First-principles data

| compound | symmetry | functional | remark | average electron effective mass [mₑ] |
|---|---|---|---|---|
| InAl3PSb3 | R3m, rhombohedral | OFR2 | - | 0.10 |
| stannite Ag2ZnSnTe4 | - | HSE | - | 0.06 |
| Li2AcBSe4 | I-42m, tetragonal | r²SCAN | - | 0.40 |
| Rb2Zn2OSeS | Cm, monoclinic | r²SCAN | - | 0.26 |
| MgHgZnS3 | P3m1, trigonal | r²SCAN | - | 0.16 |
| K2AgYI6 | R3, rhombohedral | GGA-PBEsol | - | 0.65 |
| Rb2PoCl6 | Fm-3m, cubic | MS-B86bl | - | 0.91 |
| SnSi5 | I-4m2 | rMGGAC | - | 0.28 |
| Mg2Zn3O5 | R3m | DFT-LDA | - | 0.22 |
| K3YLu2Te6 | C2/m, monoclinic | r²SCAN | doubtful | 0.48 |
| Mg4ZnSe5 | R3m, rhombohedral | GGA-PBEsol | - | 0.16 |
| CdHgZn2S4 | R3m, rhombohedral | GGA-PBEsol | - | 0.10 |
| Ba2Bi2O2Se3 | C2/m | r2SCAN+D3(BJ) | doubtful | 0.38 |
| BiSbTe2S | P2/m, monoclinic | r2SCAN+D4 | - | 0.10 |
| BaSnSb2O8 | P-3m1, trigonal | WC | - | 0.33 |
| Cd2HgZnS4 | Pmm2, orthorhombic | GGA-PBEsol | - | 0.09 |
| MgBeGe2P4 | I-4, tetragonal | DFT-LDA | - | 0.42 |
| CuGaC4P3N | R3m | r²SCAN | - | 2.02 |
| Ca2MgPAs | Cmc2_1, orthorhombic | r²SCAN | - | 0.38 |
| RbSr2TaO5 | Immm, orthorhombic | mBEEF | - | 1.48 |
| PbSi5C6 | Pmm2, orthorhombic | HSE | doubtful | 0.29 |
| NaLiZrSe3 | C2/m, monoclinic | r²SCAN | - | 0.63 |
| K2PdS3 | C2/m, monoclinic | AM05 | doubtful | 2.39 |
| strontium thioaluminate | I422, tetragonal | EV93 | - | 0.53 |